First-principles data

With rSCAN, we obtain for cubic GaRh2Ti in Fm-3m an average volume per atom of 14.1 Å3/atom.
With DFT-PBEsol, we obtain for cubic CdF6V in Fm-3m (ferromagnetic (111) sheets with alternating magnetization) a net magnetic moment μ of 0.00 μB/atom.